Calculated properties

Compound	Space group	System	Functional	Result
orthorhombic ZnHf3O	Cmcm, orthorhombic	-	r2SCAN+D3(BJ)-ATM	DOS within ~0.2 eV of EF 0.514 states/eV per atom
monoclinic Ga3Ag3Ca(0 1 0) slab	P21/m, monoclinic	d_slab = 10.9 Å	HSE12s	DOS within ~0.2 eV of EF 0.355 states/eV per atom
rhombohedral AlGa4N2As3	R3m, rhombohedral	-	DFT (PBEsol)	DOS within ~0.2 eV of EF 0.075 states/eV per atom
hexagonal Cu2Ni7(10-10) slab	P-62m, hexagonal	d_slab = 11.7 Å	BEEF-vdW	DOS within ~0.2 eV of EF 1.526 states/eV per atom; spin polarization ratio near the Fermi energy -77.50 %; largest local spin magnetic moment μ_spin 0.708 μ_B
IrPdZnSn	I-4m2	(100) surface, 12.4 Å film	DFT (LDA)	DOS within ~0.2 eV of EF 0.384 states/eV per atom
monoclinic Cu3Ni7	C2/m, monoclinic	-	hybrid DFT (HSE06)	DOS within ~0.2 eV of EF 0.267 states/eV per atom; spin polarization ratio near the Fermi energy -15.84 %; largest local spin magnetic moment μ_spin 0.906 μ_B
orthorhombic SnTi2	Cmcm, orthorhombic	-	DFT (PBEsol)	DOS within ~0.2 eV of EF 1.155 states/eV per atom
orthorhombic AlPt2Sc3(1 0 0) slab	Immm, orthorhombic	d_slab = 3.5 Å	DFT (r2SCAN)	DOS within ~0.2 eV of EF 0.852 states/eV per atom